At the r²SCAN on HSE06 geometries level, interstitial Ti in diamond-cubic Ge (Fd-3m) (at the measured lattice, charge +1, spin 3/2, about Td symmetry, nucleus: Ge with 4 Ge at 2.45 Å, 6.33 Å from the atom with the most spin, mean of 24 alike) (remark: the isotropic part lacks core polarization) shows an isotropic hyperfine coupling A_iso of the ⁷³Ge nucleus of -1.02 MHz and a ⁷³Ge axial hyperfine parameter b (defined by A∥ = a + 2b) of -0.06 MHz.